Sc3RuIr2Al3 in P-62m (at the lattice parameters of Sc3RuIr2Ga3) was studied in vdW-DF-cx (remark: doubtful), where its near-Fermi-level density of states (DOS, window half-width ≈ 0.2 eV) equals 0.773 states/eV per atom.
Within MACE-MPA-0 (machine-learned potential), Cd3Zn3S2Se4 in Cm is found to have a volume per atom of 25.6 Å^3/atom.
Cu2BiMnSe4 in I-42m (at the lattice parameters of Cu2InMnSe4) was studied in MS-PBEl, where its near-Fermi-level density of states (DOS, window half-width ≈ 0.2 eV) equals 0.309 states/eV per atom, its spin polarization near EF equals 84.88 % and its highest spin magnetic moment among all atomic sites equals 3.942 μB.
Within DFT-PBEsol, NiRu3Co2 in Amm2 is found to have a ΔEf of 0.11 eV/atom.
Within DFT-r2SCAN, zirconium digermanide in P6222 is found to have a c33 of 320.2 GPa, a c44 of 73.88 GPa, an isotropic Poisson ratio (VRH) of 0.196, a longitudinal sound velocity vl (polycrystalline) of 5.800 km/s, a speed of sound (shear waves, polycrystal) of 3.566 km/s and a θD from the mean sound velocity of 446.1 K.
C26H26Cl2N2S3 in P-1 was studied in rVV10, where its calculated minimum direct band gap equals 0.990 eV.
Within DFT-PBEsol, LaZnP in P63/mmc is found to have a volume per atom of 20.2 Å^3/atom.
Within DFT-PBEsol, CsBi2NbSe6 in C2/m is found to have a Cs-site bond length averaged over the 7 nearest neighbours of 3.735 Å.
Within PET-OMat-S (machine-learned potential), CsRbZnFeH6 in P3m1 is found to have a lowest zone-centre optic mode frequency (negative when imaginary) of 48.40 cm⁻¹.
Within rSCAN, AlGaSSe2 in Pmm2 (remark: doubtful: it includes the strain energy of another functional's geometry) is found to have a ΔEf of -0.89 eV/atom.
Cd3Al2P4 in C2/c was studied in PBEsol+D3(BJ), where its calculated Eg equals 1.06 eV.
Within vdW-DF-cx, ordered Mg0.25Zn0.75S in P3m1 is found to have a volume per atom of 20.9 Å^3/atom.